First-principles data

r2SCAN run on Ti3Ir2Pt (space group P4/mmm) finished: magnetic moment = 0.00 μB/atom
r2SCAN run on RbPd(SO4)2 (space group C2/m) finished: magnetic moment = 0.00 μB/atom
r2SCAN run on Ba3InGe (space group Fmmm) finished: magnetic moment = 0.05 μB/atom
r2SCAN run on ScCo2Al (space group Fm-3m) finished: magnetic moment = 0.00 μB/atom
r2SCAN run on CoPtGa2 (space group P4/mmm) finished: magnetic moment = 0.26 μB/atom
r2SCAN run on YCoB4 (space group Pbam) finished: magnetic moment = 0.00 μB/atom
r2SCAN run on Hf4MnN2 (space group Cmcm) finished: magnetic moment = 0.00 μB/atom
r²SCAN+rVV10 run on Ba6P2NSe (space group P2_1/c) finished: magnetic moment = 0.10 μB/atom
r2SCAN run on RbCr4TiSe8 (space group C2/m) finished: magnetic moment = 0.93 μB/atom
r2SCAN run on CrRh4Al3 (space group Pmmm) finished: magnetic moment = 0.00 μB/atom
r2SCAN run on chromium aluminum carbide (Cr2AlC) (space group R3m) finished: magnetic moment = 0.00 μB/atom
r2SCAN run on La2Y3Si4 (space group P2_1/c) finished: magnetic moment = 0.12 μB/atom
r2SCAN run on MoCrAs4 (space group Cm) finished: magnetic moment = 0.00 μB/atom
r²SCAN+U run on CuZnP2O7 (space group P2_1/c) finished: magnetic moment = 0.00 μB/atom
r2SCAN run on HfZrBi (space group I4mm) finished: magnetic moment = 0.00 μB/atom
r²SCAN+U run on Rb2KMoO4 (space group C2) finished: magnetic moment = 0.00 μB/atom